GGA-PBEsol predicts that the band of the rock of CH3 bonded to O (mixed with the bend of OH bonded to Si; 7 modes per cell) at the reacting site before the step O-H* + O-Hf(OMe)3* → (O)2Hf(OMe)2* + MeOH (earlier: Hf(OMe)4 monomer binds at O-H and loses OMe as MeOH) on amorphous SiO2 surface with 4.1 OH groups per nm² (slab model with a cell area of 1.5 nm²) (remark: such values missed their lab check in r2SCAN+rVV10; one small patch, and a learned potential made the glass) has a harmonic freq. (intensity-weighted avg.) of 1149 cm-1.